Calculated properties

We ran LAK on r2SCAN geometries on a Zn atom (bonded to 4 O; 2.46 Å from the defect) at interstitial H (charge +1; as a hydroxyl; nearest metals Zn at 2.3 Å, Zn at 2.5 Å, In at 2.5 Å, In at 2.6 Å and In at 2.8 Å) in amorphous InGaZnO₄ (remark: such values missed their lab check; a learned potential made the glass) and found that its ⁶⁷Zn quadrupolar coupling constant C_Q is -22.8 MHz.